Calculated properties

With DFT-r2SCAN, we obtain for K diffusing by the vacancy mechanism in Ta2AlC (space group P63/mmc) (substitutional on the Al site, paired with V_Al) a magnetic moment of the potassium atom in the minimum-energy configuration of 0 μB, a relaxation volume in the lowest-energy state of 11.0 Å³, a d_min(K-Ta) in the lowest-energy configuration of 2.53 Å and a d_min(K-Al) in the lowest-energy configuration of 2.95 Å.